crystal; space group; system; functional; remark; result; observed
Mn2CoNiSb2; R3m, no. 160; at 12 gigapascals; PBEsol; -; volume strain εV -7.114 %; -
NbMoCN; P3m1, no. 156; +2.4% (0001) biaxial strain, out-of-plane dimension fixed; PBE; -; "density of states within about 0.2 eV of the Fermi energy 0.386 states/eV per atom; ΔE vs. the undeformed cell 25.35 meV per atom; mean in-plane stress σ∥ (positive = tensile) 14.91 GPa"; -
CaAu2In; Fm-3m, no. 225; -; PET-OMAD-S (machine-learned potential); without LO-TO splitting; highest optical phonon frequency at Γ 204 cm⁻¹; -
Al3InP4; P-43m; on the lattice of InGa3P4; PBEsol; -; static dielectric constant ε0 11; -
CaH4MgO4; -; nanosheet; HSE03; -; computed direct band gap 4.626 eV; -
In3AlN4; Pm, no. 6; uniaxially strained by +1% along [100]; mBJ; -; CBM effective mass 0.17 m_0; -
Mo2N; I41/amd; -; PBE; -; density of states within about 0.2 eV of the Fermi energy 0.706 states/eV per atom; -
Ca2InTaO6; I4/m, no. 87; in the unit cell of Sr2InTaO6; PBEsol; doubtful; hole conductivity effective mass (directional harmonic mean) 5.922 m_0; -
Sc2GaN3; P-3m1, no. 164; -; WC; -; CBM effective mass 0.38 m_0; -
WTiS2Se2; P3m1, no. 156; -; rev-vdW-DF2; -; formation energy per atom -0.9 eV/atom; -
Ga2B3N3P2; Cm, no. 8; at 5 gigapascals; PBE; -; volume per atom 10 Å³/atom; -
NaLaTi2O6; Fm-3m, no. 225; -; rSCAN; -; CBM effective mass 0.61 m_0; -
W2MoS9; Cmmm, no. 65; at 3 gigapascals; PET-OMAD-S (machine-learned potential); -; volume per atom 26 Å³/atom; -
TiSi2O6; C222; -; PW91; -; volume per atom 16 Å³/atom; -
TiTa2Nb2N5; R-3m, no. 166; -; PBEsol; -; density of states within about 0.2 eV of the Fermi energy 0.447 states/eV per atom; -
GePbCSn; P3m1, no. 156; at 1 gigapascals; rev-vdW-DF2; -; volume per atom 23 Å³/atom; -
fcc Ag; -; -; PBE; -; bulk modulus B0 93 GPa; bulk modulus 103 GPa (fcc, isothermal)
Mg2PdZn; P4/mmm; +0.5% uniaxial strain along [001]; revPBE; doubtful; Fermi velocity averaged over the Fermi surface 9.664 10⁵ m/s; -
InSc2BN4; Cm, no. 8; -; PBE; -; "mass density 3.918 g/cc; mean nearest-neighbour distance 1.790 angstrom; lattice parameter a 11.67 angstrom; unit-cell parameter b 3.602 angstrom; lattice parameter c 6.326 angstrom; angle between the a and c axes of the conventional cell 120.0 °"; -
Ge4S3Se5; C2; -1% biaxial strain in the (001) plane; optB88-vdW; -; "hole conductivity effective mass (directional harmonic mean) 1.478 m_0; ΔE vs. the undeformed cell 1.102 meV per atom; mean in-plane stress σ∥ (positive = tensile) -0.685 GPa"; -
YSc2AlN4; Cm, no. 8; biaxially strained by -1.5% in the (100) plane; r2SCAN; -; "first-shell Al bond distance (max.) 2.148 angstrom; out-of-plane strain normal to (100) 0.593 %"; -
In5Al2P4As3; R3m; -; PET-OMat-S (machine-learned potential); -; elastic stiffness constant C44 27.28 GPa; -
W2MoTaSe8; P3m1, no. 156; at 4 gigapascals; PBE+D3(BJ); -; volume per atom 19 Å³/atom; -
Mg5ZnO6; P2/m, no. 10; -; PBE; -; hole conductivity effective mass (directional harmonic mean) 1.253 m_0; -